Calculated properties

1. a-InGaZnO4 at a low density of 4.75 g/cm³, In atom (bonded to 5 O at 2.08 to 2.23 Å), quenched sample no. 5, free of defects: r2SCAN with semicore states (remark: such values missed their lab check, which had only other elements; a learned potential made the glass) ¹¹⁵In nuclear quadrupole coupling constant (C_Q) 368 MHz